DFT results

1. α-cristobalite SiO2(101) with 4.9 single silanols per nm², etch step (*O)3SiBr + H2O(g) → (*O)2SiBr(OH) + *OH (H2O breaking the Si-O back bond), 1.63 nm² cell: HSE06-D3(BJ)//r²SCAN+rVV10 with a ωB97M-V cluster correction (remark: not checked against measurements) E_ads of the reactant (negative if bound) -0.60 eV, energy change on forming the product from the separated reactants 1.07 eV
2. otherwise hydrogen-covered silicon (001)-(2×1) surface with SB steps in the nonrebonded configuration, reaction SiH3Cl(g) → SiH2Cl* + H* (dissociative adsorption) at two neighbouring atoms of a step's edge (bare Si and bare Si), periodic surface cell, 4.73 nm²: RPBE//r²SCAN+rVV10 (remark: not checked against measurements) reactant adsorption energy (negative if bound) 0.21 eV, E(product) − E(separated reactants) -1.65 eV